Task: estimate the PBEsol result for the coincidence interface of NiAl(110) with Al-terminated α-Al2O3(0001) (matched at 8:5 surface cells, rotated by 0°, Al2O3 strained by -1.8% and -3.7%) (remark: not checked against measurements; an idealized interface; the partner is strained, as a thick film wouldn't be; a lower structure may exist; the conductor's atoms have changed the termination).
Answer: Wcl inside NiAl (interfacial NiAl layer stays attached) 3.56 J m-2

Task: estimate the RPBE result for the coincidence interface of NiAl(110) with Ta-terminated WC-type TaN(0001) (matched at 13:20 surface cells, rotated by 16.1°, TaN strained by 1.5% and -0.6%) (remark: not checked against measurements; an idealized interface).
Answer: Wcl inside NiAl (interfacial NiAl layer stays attached) 2.52 J m-2

Q: What does r2SCAN give for the coincidence interface of NiAl(110) with two sheets of graphene (matched at 9:20 surface cells, rotated by 30°, graphene strained by 0.8% and -1.2%) (remark: not checked against measurements; an idealized interface)?
A: The Wcl inside NiAl (interfacial NiAl layer stays attached) is 3.67 J m-2.